- SiH3 adsorbed on Ru(0001) precovered with 11.8 F per nm², 1.02 nm² cell: r²SCAN+rVV10//rev-vdW-DF2 (remark: the same calculation in rev-vdW-DF2 missed its lab check on clean surfaces; an adsorbed state may be short-lived) formation energy w.r.t. SiH4(g) + H2(g) -0.96 eV, weakening of adsorption relative to the clean surface (positive if weaker) 2.03 eV
- CCHCHCC adsorbed on Ir(211) with an O precoverage of 3.7 nm⁻², surface cell area 1.09 nm²: RPBE//rev-vdW-DF2 (remark: the same calculation in rev-vdW-DF2 missed its lab check on clean surfaces) formation energy w.r.t. CH4(g) + H2(g) 7.65 eV, weakening of adsorption relative to the clean surface (positive if weaker) 0.93 eV
- CH2CHCO on Ni(111): optB88-vdW//rev-vdW-DF2 (remark: the same calculation in rev-vdW-DF2 missed its lab check) formation energy w.r.t. CH4(g) + H2O(g) + H2(g) 3.28 eV
- NH2 on EtCp-precovered Rh(211) (1.7 EtCp/nm²), surface cell area 1.78 nm²: RPBE//rev-vdW-DF2 (remark: the same calculation in rev-vdW-DF2 missed its lab check on clean surfaces) formation energy w.r.t. NH3(g) + H2(g) -0.42 eV
- N on O's site in amorphous In-Ga oxide (In:Ga = 1:5), at an O site originally bonded to Ga at 1.86 Å, Ga at 1.89 Å, In at 2.08 Å, Fermi level at the conduction band minimum, against ½N2 and ½O2: DFT-r2SCAN (remark: a learned potential made the glass; not checked against measurements, and a related check on crystals missed; one site in one model) formation energy in charge state -1 3.80 eV
- SiH2I adsorbed on Ni-terminated δ-Ni2Si(100) (axes b < a < c) precovered with 2.9 PF3 per nm², 1.05 nm² cell: rev-vdW-DF2 (remark: this method missed its lab check on clean surfaces; the layer rearranges into a higher form than its reference, and a lower one may exist) formation energy w.r.t. SiH4(g) + HI(g) + H2(g) -2.58 eV
- CHNH* on Al/Ni-terminated NiAl(110) precovered with 5.3 Al(CH3)/nm², surface cell area 0.94 nm²: rev-vdW-DF2 (remark: this method missed its lab check on clean surfaces) formation energy w.r.t. CH4(g) + NH3(g) + H2(g) 1.53 eV, weakening of adsorption relative to the clean surface (positive if weaker) 0.06 eV
- carbon interstitial (C_i) in the vicinity of the SiO2–4H-SiC(1-100) interface, 1.0 Å into the amorphous SiO2 from interface 2, bonded to 1 C + 3 Si at charge +2, bonded to 1 C + 2 Si at charge -2, Fermi level at the VBM of 4H-SiC, against graphite: DFT-HSE06 (remark: one site in one model; not checked against measurements) defect formation energy in charge state +1 1.15 eV, defect formation energy in charge state -1 5.13 eV
- Al(CH3)2 adsorbed on Al-terminated RuAl(100) precovered with 5.6 Cl per nm², 1.07 nm² cell: rev-vdW-DF2 (remark: this method missed its lab check on clean surfaces; the search may have missed a lower arrangement of the layer) E_f [reference phases: Al(s), CH4(g), H2(g)] -0.25 eV, weakening of adsorption relative to the clean surface (positive if weaker) -1.10 eV
- AlFI3 adsorbed on Al-terminated D023-ZrAl3(110): RPBE//rev-vdW-DF2 (remark: the same calculation in rev-vdW-DF2 missed its lab check; some starts fell apart, so it may be short-lived) reaction energy to form it from solid aluminum and gaseous HF, HI and H2 -5.29 eV